Simulation summary

Compound & Symmetry & System & Method & Remark & Result \\
\hline
bare TiN(100) & - & N atom (in C4H13N2Si; bonded to 2 C and Si) of the adsorbed product of the step SiH(NMe2)3 → SiH(NMe2)2* + NMe2*, coverage 0.86 per nm² & r2SCAN on r2SCAN+rVV10 geometries & the program warned about the relaxation's electronic state; the product may have lower forms & Bader charge of N (ground state) -1.53 e \\
Si2N2O & Cmc21 & Ti on Si's site, net spin 1 μB at charge -1 and 2 μB at charge -2 & HISS + one-dimensional multiphonon theory with HSE06 coupling & one charge is never the lowest (negative U); depends on where the coupling is taken; such values missed their lab check badly, and real capture can be far faster & direct multiphonon capture cross-section at 300 K (electron capture at charge -1) 5.4e-23 cm² \\
Si2CN4 & Aea2, No. 41 & point defect Ni_Si & HSE06 & less sure for a partly filled d or f shell; the host's gap may be too narrow; this method missed its lab check & transition level above valence band (+1/0) 0.32 eV; transition level below conduction band (+1/0) 5.46 eV; transition level above valence band (0/-1) 0.86 eV; transition level below conduction band (0/-1) 4.92 eV; transition level above valence band (-1/-2) 2.54 eV; transition level below conduction band (-1/-2) 3.25 eV \\
a-In-Ga-O (cation ratio In:Ga = 2:1) & - & O atom (bonded to 1 In and 2 Ga; 2.76 Å from the defect) at an O vacancy holding one H (charge +1; as H on metal; the missing O was bonded to 2 In and 1 Ga; nearest metals Ga at 1.9 Å, In at 2.1 Å, In at 2.7 Å, In at 3.3 Å and In at 3.5 Å) & LAK on r2SCAN geometries & such values missed their lab check; a learned potential made the glass & quadrupole coupling C_Q of ¹⁷O 5.37 MHz \\
HfSiO4 & I4_1/amd, No. 141 & P_Si–Al_Si center, charge -1, spin 1/2, about C1 symmetry, nucleus: O with 1 P at 1.68 Å and 2 Hf at 2.12 to 2.20 Å, 1.68 Å from the atom with the most spin & r2SCAN on HSE06 geometries & this charge is never the stable one & quadrupole coupling eQVzz/h of ¹⁷O -4.14 MHz; net spin on the atom (in its Voronoi cell) 0.167 electrons \\
gas-phase ligand exchange via proton transfer Ti(CH3)Cl3 + HN(CH3)2 → Ti(N(CH3)2)Cl3 + CH4 & - & - & ωB97X-D3(BJ) & - & Ti-N distance (new bond in the first product) 1.81 Å; Ti-N Mayer bond order (new bond in the first product) 1.24; Hirshfeld charge on the Ti in the first product 0.43 e; H-C distance (new bond in the second product) 1.10 Å; H-C Mayer bond order (new bond in the second product) 1.00 \\
free-standing rutile (P42/mnm) SnO2(110) slab with 4 cation layers & - & (2×1) cell, peroxide-type oxygen coverage of 2 added O per 43 Å² on each side & r2SCAN+rVV10 & not checked against measurements; rough & energy of a triplet state above the singlet 1.7 eV \\
HfZrO4 & Pc & W on Hf's site next to a vacancy of Hf, polar orthorhombic phase, Hf and Zr in alternate (001) planes, charge -1, spin 1/2, about C1 symmetry, nucleus: Hf with 7 O at 2.02 to 2.29 Å, 3.26 Å from the atom with the most spin & HSE06 & this charge is never the stable one; the isotropic part lacks core polarization & principal ¹⁷⁷Hf hyperfine value (smallest in size) -2.51 MHz; principal ¹⁷⁷Hf hyperfine value (middle in size) -2.64 MHz; principal ¹⁷⁷Hf hyperfine value (largest in size) -2.95 MHz \\
interstitial H at the Σ5 (310)[001] symmetric tilt grain boundary in θ-CuAl2 & - & solute coverage of 1.1 nm⁻² & PBEsol & not checked against measurements; may include another fault beside the boundary; the solute's site lies off the boundary plane & segregation energy from the same sort of site in bulk CuAl2 (negative if bound) (most stable site) 0.00 eV \\
cubic Y2O3 & Ia-3 & Al on Y's site next to Zr on Y's site, charge 0, spin 1/2, on the Y site with 6 O at a mean 2.28 Å and the Y site with 6 O at a mean 2.28 Å, about C1 symmetry, nucleus: Y with 6 O at 2.22 to 2.46 Å, 3.79 Å from the atom with the most spin & DD-PBE0 on HSE06 geometries & hardly checked against measurements for such a metal; the orbital term is left out, and may be large; the isotropic part lacks core polarization & isotropic ⁸⁹Y hyperfine coupling a -44.7 MHz; axial ⁸⁹Y hyperfine coupling b (A∥ = a + 2b) -4.32 MHz \\
AlMe2(OiPr) adsorbed on Si(100)-(2×1), with one NH2 and one H on each dimer, and every NH2 on the same side of the row & - & coverage 0.85 per nm², intact & RPBE-D3//r2SCAN+rVV10 & not checked against measurements; counts from the monomer, though the vapour can be largely dimers & adsorption energy (negative if bound) -1.38 eV \\
MgAl2O4 spinel & Fd-3m & Pd on Al's site & DD-RSH-CAM & - & distance from the Pd atom to its nearest neighbour, O (charge -2) 2.21 Å; displacement of the Pd atom from the lattice site (charge -2) 0.00 Å; distance from the Pd atom to its nearest neighbour, O (charge -3) 2.10 Å; displacement of the Pd atom from the lattice site (charge -3) 0.90 Å \\
cleavage of the Si–O bond in Si(CH3)(OH)2-OSiH3, a molecular model of low-k organosilicate glass, by the OH⁻ ion in water & - & 6 additional explicit water molecules, 1 M etchant, associative mechanism & LC-ωPBE-D3(BJ)/SMD//B3LYP-D4 & this method missed its lab check & Gibbs energy barrier at 25 °C (largest rise from the reactants or any minimum reached first) 65.2 kJ/mol; log10 of the Eyring rate per bond in s⁻¹ (25 °C, 1 mol/L of etchant) 1.4 \\
rutile GeO2 & P4_2/mnm, No. 136 & point defect Y_Ge, charge 0, spin 1/2, about Cs symmetry, nucleus: O with 3 Ge at 1.87 to 1.92 Å, 2.52 Å from the atom with the most spin, mean of 2 alike & r2SCAN on HSE06 geometries & in a test radical the isotropic part was over 25% off the all-electron value & isotropic ¹⁷O hyperfine coupling a -5.06 MHz; axial ¹⁷O hyperfine coupling b (A∥ = a + 2b) -8.19 MHz \\
wurtzite AlN & P6_3mc, No. 186 & Zn_Al–Mg_Al center, charge +1, spin 3/2, about C1 symmetry, nucleus: Zn with 4 N at 1.92 to 2.07 Å, part of the defect, 4.92 Å from the atom with the most spin & r2SCAN on HSE06 geometries & the ground state is unsure; the isotropic part lacks core polarization & isotropic ⁶⁷Zn hyperfine coupling a -34.1 MHz; axial ⁶⁷Zn hyperfine coupling b (A∥ = a + 2b) -1.63 MHz \\
amorphous indium gallium zinc oxide (In:Ga:Zn = 2:1:2 in atomic ratio) with interstitial chlorine & - & averaged over sites & HSE06 & a learned potential made the glass; not checked against measurements; a lower hop is often missed; one hop doesn't show how mobile it is & lowest single-hop barrier (charge -1, Cl moves to another place) 1.33 eV \\